{"formula": "Ba2ZnMoO6", "sg": "Fm-3m", "xc": "WC", "remark": "doubtful: it includes the strain energy of another functional's geometry", "formation energy from the elements [eV atom⁻¹]": -2.54}
{"formula": "Ge3Si5", "sg": "P3m1", "xc": "SCAN", "calculated width of the largest electronic gap close to EF [eV]": 0.624, "calculated energy gap between occupied and unoccupied states [eV]": 0.624}
{"formula": "AuCu2Sn", "sg": "Cmcm", "case": "(001) surface, 8.8 Å film", "xc": "PBE+D3(BJ)", "density of states N(E) averaged over approximately EF ± 0.2 eV [states/eV per atom]": 0.288}
{"formula": "(0 1 0)-oriented BaZnF4 surface", "sg": "Cmc2_1", "case": "film thickness 21.8 Å", "xc": "B3LYP", "E_vac − E_CBM [eV]": 1.74}
{"formula": "(0 1 0)-oriented Ta2WCN2 surface", "sg": "Amm2", "case": "film thickness 17.5 Å", "xc": "r2SCAN", "E_vac − EF [eV]": 4.28}
{"formula": "PbSnSTe", "sg": "Pmmn", "xc": "r2SCAN", "volume [A^3/atom]": 29.5}
{"formula": "(0 0 1)-oriented NaCl-type MgSe surface", "case": "film thickness 13.6 Å", "xc": "revPBE", "surface formation energy [J m-2]": 0.25}
{"formula": "V2O5", "case": "(010) film, about 12 Å thick, with Se for the outermost O", "xc": "PBEsol", "E_vac − E_CBM [eV]": 5.33}
{"formula": "(0 1 0)-oriented Si3Ge2Sn surface", "sg": "Imm2", "case": "d_slab = 6.0 Å, hydrogen termination", "xc": "PW91", "ionization potential (IP) [eV]": 4.58}
{"formula": "LaLuTa2O8", "sg": "P2", "xc": "PBEsol", "formation energy from the elements [eV atom⁻¹]": -3.31}
{"formula": "TiAu3", "sg": "I4/mmm", "case": "(100) surface, 8.5 Å film", "xc": "revPBE", "E_vac − EF [eV]": 4.58}
{"formula": "Ti4Si3Ge", "sg": "P2/m", "xc": "PBEsol", "density of states N(E) averaged over approximately EF ± 0.4 eV [states/eV per atom]": 0.586}